At the ωB97X-D3(BJ) level, the reactant complex of the gas-phase abstraction Pt(CH3)2(cod) + CH3 → Pt(CH2)(CH3)(cod) + CH4 (doublet; cod: 1,5-cyclooctadiene) shows an entropy difference ΔS vs. free reactants (298 K, 1 bar) of -149.7 J/(mol K), a Pt–C distance for the extra bond between the two reactants of 2.18 Å, a Mayer bond order (MBO) of the additional Pt–C bond linking the reactants of 0.84, a sum of Hirshfeld atomic charges Σq over the fragment from reactant 1 of 0.13 e and a total spin population on the atoms of the first reactant of 0.70.

At the DFT (LDA) level, rutile-type TiO2 with 1 P on the Ti sublattice and 1 N on the O sublattice per 8-formula-unit cell (lowest arrangement found, stress-free, space group P1, the ideal rutile cell's axes a ≤ b, single domain at 0 K and fixed strain) (remark: the same calculation in r2SCAN+rVV10 missed its lab check; the cell is polar, so this may be a frozen ferroelectric's response; undoped rutile TiO2 comes out much too soft) shows a Tr(ε_static)/3 of 64.9, a static dielectric constant ε_0 in the a direction of 50.8, a total (electronic + ionic) dielectric constant along b of 73.0 and an ε_c(0) of 70.9.

According to transition-state theory on r²SCAN+rVV10, the reaction [C2H3O2]* + HfCp(NMe2)3 → NMe2* + [C2H3O2]Hf(C5H5)(NMe2)2 (HfCp(NMe2)3 = (cyclopentadienyl)tris(dimethylamido)hafnium) at a full inhibitor layer of acetic acid (bound by AcOH + OH* → C2H3O2* + H2O; 3.4 per nm²), less one molecule per cell, on a-SiO2 (4.1 OH/nm²) (1.45 nm² cell, gas at 10 Pa) (remark: not checked against measurements; an unconfirmed saddle; one patch of a glass that a learned potential made; the separated products may be too high; the slab has a lower form; with estimated vibrations) has a log10(r_net / s⁻¹) per site at 150 °C, competing reactions neglected of -9.3, a log10(r_net / s⁻¹) per site at 250 °C, competing reactions neglected of -8.5 and a log10(r_net / s⁻¹) per site at 350 °C, competing reactions neglected of -8.0.

At the DFT-r2SCAN level, polar orthorhombic (Pca21) HfO2 with La on 3.12% of the cation sites and F on 1.56% of the anion sites (stress-free, one quasi-random Hf31LaO63F cell) (remark: not checked against measurements) shows a lattice parameter a of 5.262 Å, a b lattice parameter of 5.055 Å and a c lattice parameter of 5.083 Å.

At the LAK on r²SCAN geometries level, a Zn atom (bonded to 5 O; 3.76 Å from the defect) at an O vacancy holding two H (charge +2; as one H on metal and a hydroxyl; the missing O was bonded to 4 In; nearest metals In at 2.0 Å, In at 2.1 Å, In at 2.4 Å, In at 2.6 Å and In at 3.5 Å) in amorphous ternary oxide containing indium and zinc in a mole ratio of 1 to 1 (remark: such values missed their lab check; a learned potential made the glass) shows a zinc-67 quadrupolar coupling C_Q of -25.7 MHz.

According to DFT-r2SCAN, Ta on Si's site paired with one Si vacancy in Ta2Si (I4/mcm) (remark: this method missed its lab check on diffusion in compounds) has an activation energy for migration along [001] of 2.50 eV, an activation energy for diffusion along c (formation + migration), stoichiometric crystal at 300 °C of 7.83 eV and an E_m (∥ c) from the lowest metastable minimum on the path of 1.67 eV.

According to B2GP-PLYP-D3(BJ)//ωB97X-D3(BJ), the gas-phase DEA channel CuCl(NH2) + e⁻ → CuCl⁻ + NH2 (remark: not checked against measurements; the double hybrid and the other functionals disagree) has a thermodynamic energy threshold E_thr at 0 K of 0.17 eV.

According to r²SCAN+rVV10 with HSE06 band edges, an iron interstitial defect (Fe_i) in GeAsSe (No. 52) (remark: a lower state may be missing) has a zero-phonon line (ZPL) for electron capture at q = +2 of 1.53 eV, a Franck-Condon shift d_FC for capture of an electron by a center of charge +2 of 0.11 eV, a mean phonon energy E_ph for capture of an electron by the +2 charge state of 23 meV, a lower bound on the Huang–Rhys factor S for electron capture in charge state +2 of 4.9, a classical activation energy for non-radiative electron capture by a centre of charge +2 of 4.51 eV and a photoluminescence linewidth at 300 K for recombination of a conduction-band electron with the defect in charge state +2 of 0.18 eV.

According to HSE06 on r²SCAN geometries, an O atom (bonded to 3 In and 1 Zn; 3.04 Å from the defect) at interstitial H (charge +1; as a hydroxyl; nearest metals Zn at 2.5 Å, In at 2.6 Å, In at 2.9 Å, In at 3.1 Å and Ga at 3.2 Å) in amorphous indium gallium zinc oxide with an atomic ratio of In:Ga:Zn = 4:2:3 (remark: such values missed their lab check; a learned potential made the glass) has a C_Q(¹⁷O) of 2.15 MHz.

At the LAK on r²SCAN geometries level, an O atom (bonded to 4 Ga; 2.92 Å from the defect) at interstitial H (charge -1; as H on metal; nearest metals Ga at 1.5 Å, Ga at 2.9 Å, Ga at 2.9 Å, Ga at 3.0 Å and Ga at 3.0 Å) in amorphous Ga2O3 (remark: such values missed their lab check; a learned potential made the glass; usually not the lowest form at this charge; includes a lasting rearrangement of the glass) shows a C_Q(¹⁷O) of 3.04 MHz.

At the DFT (LDA) level, O-deficient, Fe-doped monoclinic ZrO2 (P21/c), 12.5% of cation sites holding Fe and 3.12% of O sites empty for charge neutrality (stress-free, one quasi-random Zr28Fe4O62 cell) (remark: not checked against measurements) shows a relative energy (polar Pca2_1 phase = 0) of -30.7 meV per formula unit.

At the scalar-relativistic Hartree-Fock level, the isolated neutral In–Hf diatomic system (lowest electronic state found, classical scattering by the repulsive part of the potential, by centre-of-mass energy) (remark: not checked against measurements) shows a transport cross section at 100 eV of 5.51 Å², a transport cross section at 300 eV of 3.49 Å², a transport cross section at 1000 eV of 2.01 Å² and a transport cross section at 3000 eV of 1.13 Å².